Formula  Symmetry  Case  Functional  Remark  Solution energy E_sol (elemental solute reference) [eV]
YNi12B6  R-3m  single cobalt impurity atom  r2SCAN  it replaces Ni; with a chemical potential of -0.29 eV for the replaced atom  -0.06
SrMnBi2  I4/mmm  single phosphorus impurity atom  r²SCAN+rVV10  it replaces Bi; with a chemical potential of -0.29 eV for the replaced atom  -1.04
δ-TaN  -  dilute substitutional O on the N site  r2SCAN  with a chemical potential of -1.9 eV for the replaced atom  -3.41
Ru9Zn7Sb8  Fm-3m  single tungsten impurity atom  r2SCAN  it replaces Sb; with a chemical potential of -0.47 eV for the replaced atom  -0.13